DFT results

PbIF [P4/nmm] by r²SCAN+rVV10 → E<sub>exfol</sub> 16.3 meV Å⁻², energy of exfoliation 48 meV atom⁻¹, IE (monolayer) 6.86 eV
monoclinic ZrS<sub>3</sub> (zirconium sulfide) [P2<sub>1</sub>/m] by r²SCAN+rVV10 → E<sub>exfol</sub> 20.1 meV Å⁻², energy of exfoliation 47 meV atom⁻¹, IE (monolayer) 6.31 eV, monolayer electron affinity 4.82 eV
Ba2PtIn [Cm] by r²SCAN+rVV10 → E<sub>exfol</sub> 26.8 meV Å⁻², energy of exfoliation 130 meV atom⁻¹, monolayer DOS at E<sub>F</sub> 0.79 per eV per atom, work function of the layer 2.41 eV, net magnetic moment of the monolayer 0.58 μB per formula unit
MgSbS2Br [C2/m] by r²SCAN+rVV10 → E<sub>exfol</sub> 44.2 meV Å⁻², energy of exfoliation 163 meV atom⁻¹, exfoliation energy E<sub>exf</sub> with the layer frozen at its bulk geometry 61.5 meV Å⁻²
orthorhombic C<sub>4</sub>H<sub>4</sub>CuN<sub>3</sub>O<sub>3</sub> [Pnma] by r²SCAN+rVV10 → E<sub>exfol</sub> 21.2 meV Å⁻², energy of exfoliation 37 meV atom⁻¹, IE (monolayer) 5.16 eV, monolayer electron affinity 3.84 eV
trigonal PtSe<sub>2</sub> (platinum selenide) [P-3m1] by r²SCAN+rVV10 → E<sub>exfol</sub> 21.9 meV Å⁻², energy of exfoliation 88 meV atom⁻¹, IE (monolayer) 5.96 eV
trigonal SnSiSe<sub>3</sub> [P-31m] by r²SCAN+rVV10 → E<sub>exfol</sub> 19.2 meV Å⁻², energy of exfoliation 73 meV atom⁻¹, E<sub>exf</sub> (lower-energy stacking) 20.1 meV Å⁻², monolayer DOS at E<sub>F</sub> 0.50 per eV per atom, work function of the layer 5.15 eV
rhombohedral Ag<sub>2</sub>RuBr<sub>6</sub> (silver ruthenium bromide) [R-3] by r²SCAN+rVV10 → E<sub>exfol</sub> 16.2 meV Å⁻², energy of exfoliation 73 meV atom⁻¹, work function of the layer 6.20 eV, net magnetic moment of the monolayer 2 μB per formula unit
rhombohedral Zr<sub>2</sub>PSe<sub>2</sub> [R-3m] by r²SCAN+rVV10 → E<sub>exfol</sub> 22.4 meV Å⁻², energy of exfoliation 54 meV atom⁻¹, monolayer DOS at E<sub>F</sub> 0.29 per eV per atom, work function of the layer 5.45 eV, monolayer thickness excluding van der Waals radii 6.27 Å
triclinic C<sub>12</sub>H<sub>12</sub>CdCl<sub>2</sub>N<sub>2</sub>O<sub>2</sub> [P-1] by r²SCAN+rVV10 → E<sub>exfol</sub> 21.8 meV Å⁻², energy of exfoliation 27 meV atom⁻¹, IE (monolayer) 5.41 eV, monolayer electron affinity 2.31 eV
monoclinic NbPd<sub>2</sub>Se<sub>3</sub> (niobium palladium selenide) [P2<sub>1</sub>/m] by r²SCAN+rVV10 → E<sub>exfol</sub> 24.9 meV Å⁻², energy of exfoliation 84 meV atom⁻¹, monolayer DOS at E<sub>F</sub> 0.38 per eV per atom, work function of the layer 5.32 eV, monolayer thickness excluding van der Waals radii 3.73 Å
Hg3(BO3)2 [R-3c] by r²SCAN+rVV10 → E<sub>exfol</sub> 33.8 meV Å⁻², energy of exfoliation 215 meV atom⁻¹, IE (monolayer) 6.75 eV